W2RuSi3 [P2_1, monoclinic] was studied in r2SCAN, where its ρ_calc equals 11.00 g/cm3, its energy relative to competing phases equals 73 meV/atom, its crystal binding energy relative to isolated atoms equals 6.34 eV/atom and its N(EF) equals 0.49 per eV per atom.
Within the RPA on a reaction (on r²SCAN's orbitals, with some energies from r²SCAN), Sc2CrS4 [I4_1/amd, tetragonal] (reaction: anode_Li) (remark: from its rivals) is found to have a RPA average voltage vs. Li down to 0.05 V of 0.76 V.
Within r2SCAN, Ag2GaO(BO3) [P-3, trigonal] is found to have a ρ_calc of 6.36 g/cm3, an energy relative to competing phases of 81 meV/atom and a crystal binding energy relative to isolated atoms of 4.74 eV/atom.
Within r2SCAN, Ni3Pd11Sb2 [C2/m, monoclinic] (remark: the magnetic order is undecided) is found to have a highest magnetic moment on any atom of 0.86 Bohr magnetons, a spontaneous magnetization of 0.12 T, a magnitude of the spin polarization at the Fermi level of 27 % and a ferromagnetic stabilization energy relative to the lowest competing magnetic order of 0.0 meV per magnetic atom.